DFT results

Q: What does rev-vdW-DF2 give for substitutional Cu at the Nb site 1.2 Å below the Si-terminated NbSi₂(101̄2) surface?
A: The vertical position of Cu above the clean surface's outermost atoms is -1.43 Å, the distance of Cu from the ideal lattice position is 0.32 Å, the distance between Cu and the closest Si atom is 2.46 Å, the distance between Cu and the closest Nb atom is 2.98 Å, the Cu Bader charge is -0.12 e and the maximum host-atom displacement Δr_max is 0.69 Å.